1. diamond cubic silicon (Fd-3m, cubic), (Cr<sub>i</sub>–Ge<sub>Si</sub>) defect complex, charge +1, spin 5/2, about C2v symmetry, nucleus: Si with 4 Si at 2.35 to 2.36 Å, 4.53 Å from the atom with the most spin, mean of 4 alike: DD-PBE0 on HSE06 geometries (remark: the isotropic part lacks core polarization) ²⁹Si Fermi contact term -2.78 MHz, ²⁹Si anisotropic HFCC A<sub>aniso</sub> (A∥ = A<sub>iso</sub> + 2A_aniso) -0.20 MHz